DFT results

formula; case; theory; remark; result
SrTiO3 (perovskite, 8 f.u. cell, 4 Ca in place of Sr, 4 Zr in place of Ti); single SQS, zero stress, space group P1; DFT (PBEsol); not checked against measurements; "lowest zone-center optical phonon (40-atom cell, no LO-TO splitting) 73 cm-1; highest zone-center optical phonon (40-atom cell, no LO-TO splitting) 793 cm-1"
P-substituted anatase TiO2 with 4 of the Ti atoms replaced and 1 removed in every 12 formula units; minimum-energy configuration among those examined, symmetry P1, at zero applied stress; DFT (PBEsol); "not checked against measurements; the anatase cell is partly reconstructed"; "lowest zone-center optical phonon (35-atom cell, no LO-TO splitting) 82 cm-1; highest zone-center optical phonon (35-atom cell, no LO-TO splitting) 1165 cm-1"
anatase TiO2 with 1 Ga for Ti and 1 V for Ti in 16 formula units; lowest arrangement found, stress-free, space group P1; DFT (PBEsol); not checked against measurements; "lowest zone-center optical phonon (48-atom cell, no LO-TO splitting) 67 cm-1; highest zone-center optical phonon (48-atom cell, no LO-TO splitting) 862 cm-1"
Ruddlesden-Popper Sr5Ti4O13 supercell (2 f.u.) containing 1 La on the Sr sublattice and 1 Al on the Ti sublattice; minimum-energy configuration among those examined, symmetry P1, at zero applied stress; DFT (PBEsol); not checked against measurements; "lowest zone-center optical phonon (44-atom cell, no LO-TO splitting) 26 cm-1; highest zone-center optical phonon (44-atom cell, no LO-TO splitting) 826 cm-1"
anatase TiO2 with 1 Lu for Ti and 1 Ta for Ti in 16 formula units; lowest arrangement found, stress-free, space group Pm; DFT (PBEsol); not checked against measurements; "lowest zone-center optical phonon (48-atom cell, no LO-TO splitting) 39 cm-1; highest zone-center optical phonon (48-atom cell, no LO-TO splitting) 890 cm-1"
B1 SrO with 4 substitutional Be on the Sr sublattice per 16-formula-unit supercell; single SQS, zero stress, space group P1; DFT (PBEsol); not checked against measurements; "lowest zone-center optical phonon (32-atom cell, no LO-TO splitting) 55 cm-1; highest zone-center optical phonon (32-atom cell, no LO-TO splitting) 962 cm-1"
perovskite BaTiO3 with 1 Nb for Ti and 1 N for O in 8 formula units; lowest arrangement found, stress-free, space group Cm; DFT (PBEsol); not checked against measurements; "lowest zone-center optical phonon (40-atom cell, no LO-TO splitting) 94 cm-1; highest zone-center optical phonon (40-atom cell, no LO-TO splitting) 874 cm-1"